Ga-Zn-O in the amorphous phase (Ga:Zn at. ratio 1:5), Zn atom (bonded to 4 O; to 5 O without the defect; 3.20 Å from the defect) at an O vacancy holding two H (charge 0; as two H on metals; the missing O was bonded to 1 Ga and 3 Zn; nearest metals Ga at 1.8 Å, Zn at 2.0 Å, Zn at 2.7 Å, Zn at 2.8 Å and Zn at 3.1 Å) by DFT-r2SCAN (remark: not checked against measurements; a learned potential made the glass; with the core hole its sign may differ) → initial-state Zn 1s binding-energy shift (relative to its element's mean in the defect-free film) -0.04 eV, initial-state Zn 1s binding-energy shift (relative to the same atom without the defect) 0.02 eV
Ga-Zn-O in the amorphous phase (Ga:Zn at. ratio 1:1), Zn atom (bonded to 4 O; to 5 O without the defect; 2.39 Å from the defect) at an O vacancy holding one H (charge -1; as H on metal; the missing O was bonded to 2 Ga and 2 Zn; nearest metals Ga at 1.1 Å, Ga at 1.7 Å, Zn at 2.3 Å, Zn at 2.4 Å and Zn at 3.5 Å) by DFT-r2SCAN (remark: not checked against measurements; a learned potential made the glass; metals trap two of the electrons; without the cell's charged background, about 0.2 eV higher per unit of positive charge; with the core hole its sign may differ) → initial-state Zn 1s binding-energy shift (relative to its element's mean in the defect-free film) 0.13 eV, initial-state Zn 1s binding-energy shift (relative to the same atom without the defect) 0.35 eV
amorphous In-Ga-Zn-O (In:Ga:Zn = 1:3:6), Zn atom (with a share of the trapped electrons; neighbours O at 2.00, 2.04 and 2.09 Å; nearest metal Ga at 2.37 Å; 5.36 Å from the defect) at an O vacancy holding one H (charge -1; as H on metal; the missing O was bonded to 2 Ga and 2 Zn; nearest metals Zn at 1.8 Å, Zn at 2.2 Å, Ga at 2.7 Å, Ga at 3.1 Å and Ga at 3.4 Å) by DFT-r2SCAN (remark: not checked against measurements; a learned potential made the glass; it may ionize in a larger cell; metals trap two of the electrons, and in HSE06 such forms are almost never as stable as charge +1; without the cell's charged background, about 0.2 eV higher per unit of positive charge; with the core hole its sign may differ) → initial-state Zn 1s binding-energy shift (relative to its element's mean in the defect-free film) 0.51 eV, initial-state Zn 1s binding-energy shift (relative to the same atom without the defect) 0.08 eV
In-Zn-O in the amorphous phase (In:Zn at. ratio 1:5), Zn atom (bonded to 4 O; 3.96 Å from the defect) at an O vacancy (charge +2; the missing O was bonded to 1 In and 3 Zn; nearest metals Zn at 2.0 Å, Zn at 2.2 Å, Zn at 2.5 Å, In at 2.6 Å and In at 3.3 Å) by DFT-r2SCAN (remark: not checked against measurements; a learned potential made the glass; without the cell's charged background, about 0.2 eV higher per unit of positive charge; with the core hole its sign may differ) → initial-state Zn 1s binding-energy shift (relative to its element's mean in the defect-free film) 0.32 eV, initial-state Zn 1s binding-energy shift (relative to the same atom without the defect) 0.36 eV
amorphous In-Ga-Zn-O (In:Ga:Zn = 2:1:3), Zn atom (bonded to 4 O; 3.80 Å from the defect) at interstitial H (charge -1; as a hydroxyl; nearest metals Zn at 2.2 Å, In at 2.4 Å, In at 2.6 Å, Zn at 2.7 Å and Zn at 2.8 Å) by DFT-r2SCAN (remark: not checked against measurements; a learned potential made the glass; it may ionize in a larger cell; metals trap two of the electrons, and in HSE06 such forms are almost never as stable as charge +1; without the cell's charged background, about 0.2 eV higher per unit of positive charge; with the core hole its sign may differ) → initial-state Zn 1s binding-energy shift (relative to its element's mean in the defect-free film) -0.05 eV, initial-state Zn 1s binding-energy shift (relative to the same atom without the defect) 0.01 eV
amorphous Ga-Zn oxide (Ga:Zn = 1:2), Zn atom (bonded to 4 O; 2.38 Å from the defect) at interstitial H (charge +1; as a hydroxyl; nearest metals Zn at 2.4 Å, Zn at 2.5 Å, Zn at 2.6 Å, Zn at 3.2 Å and Zn at 3.2 Å) by DFT-r2SCAN (remark: not checked against measurements; a learned potential made the glass; without the cell's charged background, about 0.2 eV higher per unit of positive charge; with the core hole its sign may differ) → initial-state Zn 1s binding-energy shift (relative to its element's mean in the defect-free film) -0.38 eV, initial-state Zn 1s binding-energy shift (relative to the same atom without the defect) 0.05 eV
In-Zn-O in the amorphous phase (In:Zn at. ratio 1:2), Zn atom (bonded to 4 O; 3.95 Å from the defect) at an O vacancy with one H 2.9 Å away (charge -1; as H on metal; the missing O was bonded to 4 Zn; the metals nearest to the vacant site are Zn at 1.5 Å, Zn at 1.6 Å, Zn at 1.8 Å, Zn at 2.3 Å and Zn at 3.2 Å) by DFT-r2SCAN (remark: not checked against measurements; a learned potential made the glass; it may ionize in a larger cell; metals trap two of the electrons, and in HSE06 such forms are almost never as stable as charge +1; without the cell's charged background, about 0.2 eV higher per unit of positive charge; with the core hole its sign may differ) → initial-state Zn 1s binding-energy shift (relative to its element's mean in the defect-free film) 0.50 eV, initial-state Zn 1s binding-energy shift (relative to the same atom without the defect) 0.04 eV